With HSE06 ΔSCF on r²SCAN geometries, we obtain for a Ga atom (neighbours O at 1.86, 1.91, 1.91 and 2.00 Å; H at 1.77 Å; nearest metal In at 3.01 Å; 1.77 Å from the defect) at an O vacancy holding two H (charge 0; as two H on metals; the missing O was bonded to 1 In and 2 Ga; nearest metals Ga at 2.0 Å, Ga at 2.1 Å, In at 2.4 Å, In at 2.9 Å and Ga at 3.6 Å) in a-InGaO (In:Ga = 2:1) (remark: not checked against measurements; a learned potential made the glass) a Ga 2p core-level binding energy shift relative to the Ga average in the defect-free film of 0.01 eV.
Calculations on the reaction Si-N-H* + TaCl5 → Si-N-TaCl4* + HCl (next cycle's ligand exchange; following N-H* + SiCl4 → N-SiCl3* + HCl and then N-SiCl3* + NH3 → N-SiCl2(NH2)* + HCl and then N-SiCl2(NH2)* + NH3 → N-SiCl(NH2)2* + HCl and then N-SiCl(NH2)2* + NH3 → N-Si(NH2)3* + HCl; the grafted Si is bonded to one NH of the surface) on NH₂/NH-terminated β-Si₃N₄(0001) (6.0 and 6.0 nm⁻², respectively) (1.50 nm² supercell) with r²SCAN+rVV10 yield a length of the new tantalum–nitrogen bond in the reaction product of 1.98 Å.
With DD-r²SCAN + one-dimensional multiphonon theory with HSE06 coupling, we obtain for a lithium-for-aluminum substitution (LiAl) in α-Al₂O₃ in R-3c, No. 167 (total magnetization (μB): 0 for q = 0, 1 for q = -1) (remark: a lower electronic state was found; one vibration describes it poorly; other routes probably dominate; such values missed their lab check badly, and real capture can be far faster) a hole-capture cross section of the -1 charge state at 300 K, direct multiphonon process of 1.7e-19 cm².
Calculations on an additional atom of chlorine in RhSi in Pnma, No. 62 (kick-out configuration on an Si site) with r²SCAN (remark: may depend on the cell's size) yield a distance from the Cl defect atom to the nearest Si site of the perfect lattice of 0.49 Å.
Calculations on a surface Rh atom (bonded to 9 Rh, and to C of the adsorbate; 0.1 Å above the adsorbate-free surface's top heavy atom; one of 2 alike) beside intact adsorbed CpH on clean (111) surface of rhodium (surface concentration Γ = 1.01 nm⁻²) with r²SCAN ΔSCF on r²SCAN+rVV10 geometries (remark: its lab check passed, but had no case like this) yield a binding energy of the Rh 3d5/2 photoemission line (zero at the Fermi level, calibrated using one measured line) of 306.92 eV, a rhodium 3d5/2 core-electron binding energy shift (ΔCEBE) from the same level in the substrate of -0.30 eV, an initial-state component of the Rh 3d5/2 binding energy shift with respect to the substrate line of -0.49 eV and a final-state component of the Rh 3d5/2 CLS (referenced to the substrate line) of 0.19 eV.
With HSE, we obtain for a carbon-for-silicon substitution neighboring a missing oxygen atom (CSi–VO) in low quartz (SiO₂) (spin state with total moment 0 μB for defect charge +2 and 1 μB for defect charge +1, metastable form of the defect at charge +2) (remark: one charge is never the lowest (negative U)) a configuration coordinate displacement ΔQ for the +2/+1 transition of 3.56 amu^½ Å and a maximum atomic displacement between charge states +2 and +1 of 0.61 Å.
Calculations on a Si dangling bond (backed by three Si, a centre of the Pb family) near the interface of HfO2/SiO2 on Si(110) (0.6 Å into the Si from interface 4, the lower (110) face of Si against SiO2, total charge 0, reaction: Si• + H2 → Si-H + H) with r²SCAN + harmonic transition-state theory (remark: one path at one site in one model; the released atom ends up bonded, not free; only H's modes are counted; no tunnelling; the same calculation in HSE06 missed its lab check) yield a forward kinetic isotope effect, kH/kD, at 125 °C of 4.6, a forward kinetic isotope effect, kH/kD, at 400 °C of 2.9, a reverse H/D kinetic isotope effect at 125 °C of 3.8 and a reverse H/D kinetic isotope effect at 400 °C of 2.2.
Calculations on vacancy-mediated migration of silver in AuAl₂ in Fm-3m, No. 225 (Al-substitutional, in a pair with V_Al, rich limits at Δμi = 0 or zero vacancy formation energy, whichever is reached first, without other compounds) with RPBE on r²SCAN geometries (remark: the same calculation in r2SCAN missed its lab check; diffusion in real samples may be far faster) yield an activation energy of diffusion with equilibrium vacancies, Au-rich of 1.64 eV and an activation energy of diffusion with equilibrium vacancies, Al-rich of 2.27 eV.
With rev-vdW-DF2, we obtain for the step with initial state CF* and final state C* + F* on Pt (111) (remark: not checked against measurements) a surface reaction energy ΔE, each adsorbate in its own cell of 1.13 eV.
With G0W0@ωB97X-D3(BJ)//ωB97X-D3(BJ), we obtain for gaseous In(NCO)2 (name: bis(isocyanato)indium) (remark: not checked against measurements) an ionization energy of occupied level 1, counted from the highest, degenerate levels grouped of 9.3 eV, an ionization energy of occupied level 2, counted from the highest, degenerate levels grouped of 11.0 eV, an ionization energy of occupied level 3, counted from the highest, degenerate levels grouped of 11.4 eV, an ionization energy of occupied level 4, counted from the highest, degenerate levels grouped of 12.0 eV, an ionization energy of occupied level 5, counted from the highest, degenerate levels grouped of 15.0 eV and an ionization energy of occupied level 6, counted from the highest, degenerate levels grouped of 15.7 eV.
With PBE0-D3(BJ)//ωB97X-D3(BJ), we obtain for the homogeneous gas-phase protolytic reaction between W(OH)₂Br₃ and H₂O producing W(OH)₃Br₂ and HBr (remark: the same calculation in ωB97M-V missed its lab check on activation energies; the saddle lies below the separated products; strong spin-orbit coupling is left out) an enthalpy of activation at 298 K (doublet pathway, from separated reactants) of 8.6 kJ mol⁻¹.
Calculations on N on O's site near the interface of amorphous SiO2 on amorphous InGaZnO4 (0.8 Å into the amorphous InGaZnO4 from interface 1, at a site bonded to 1 Ga + 1 In + 1 Si) with HSE (remark: one site in one model; this method missed its lab check) yield a Fermi contact coupling of 14N at the atom carrying the most spin, charge state 0 of 31.8 MHz.
Calculations on a carbon-for-oxygen substitution neighboring an iron-for-gallium substitution (CO–FeGa) in monoclinic Ga₂O₃ (charge +1, spin 2, on the Ga site with 6 O at a mean 2.00 Å and the O site with 3 Ga at a mean 1.87 Å, about Cs symmetry, nucleus: C with 1 O at 1.44 Å, 2 Ga at 1.99 Å and 1 Fe at 2.09 Å, part of the defect, 2.09 Å from the atom with the most spin) with r²SCAN on HSE06 geometries (remark: may be spin-contaminated; in a test radical the isotropic part was over 25% off the all-electron value) yield a ¹³C isotropic hyperfine parameter a_iso of -19.1 MHz and a ¹³C anisotropic hyperfine parameter b (A∥ = a + 2b) of -8.32 MHz.
With r²SCAN+rVV10, we obtain for the reaction Zn-O + H2S → Zn-SH + H-O of one molecule with one Zn-O bond in a-InGaZnO₄ (for cleavage of one typical 2.01 Å bond between the Zn under attack (bound to 4 O) and the departing O (bound to 2 Zn and 2 In, at 107°, 118° and 127° to that bond)) (remark: this method missed its lab check on reaction energies; a learned potential made the glass; other bonds change too; the search is unsure in glasses with a metal; the molecule falls apart with no barrier) a change in Gibbs free energy on reaction at 1 bar per gaseous species and 25 °C of 2.54 eV, a change in Gibbs free energy on reaction at 1 bar per gaseous species and 400 °C of 3.21 eV and a change in Gibbs free energy on reaction at 1 bar per gaseous species and 900 °C of 4.04 eV.
With LAK on r²SCAN geometries, we obtain for an O atom (neighbours Ga at 1.84 Å (which has 3 O), Ga at 1.93 Å (5 O), In at 2.10 Å (6 O); 4.67 Å from the defect) at an O vacancy holding one H (charge 0; as H on metal; the missing O was bonded to 1 In and 2 Ga; nearest metals Ga at 1.8 Å, In at 2.2 Å, Ga at 2.3 Å, Ga at 3.3 Å and Ga at 3.7 Å) in a-InGaO (In:Ga = 1:2) (remark: a learned potential made the glass; this form is never the stable one in HSE06) a s-projected atomic spin population (PAW sphere) of 0.006 electrons and an α minus β p-electron population in the atom's PAW sphere of 0.075 electrons.
With PBEsol ΔSCF on HSE06 geometries, we obtain for a Ge atom (bonded to 2 Si at 2.40 to 2.65 Å and 2 Ge at 2.45 to 2.51 Å; 2.1 Å from the defect's centre; 4.6 Å into the Si0.5Ge0.5 from the interface) at a Ge vacancy (charge -2; 3.5 Å into the Si0.5Ge0.5 from the interface) in a stack of fully strained Si₀.₅Ge₀.₅ epilayer on (001)-oriented silicon (remark: atoms' shifts narrowly missed their lab check; one small model of the interface) an EB(Ge 2p, with defect) − EB(Ge 2p, same atom without defect) of -0.74 eV, a contribution of initial-state effects to the germanium 2p XPS shift compared with the same atom without the defect of -0.66 eV and a final-state component of the Ge 2p CLS vs. the same atom in the defect-free cell of -0.08 eV.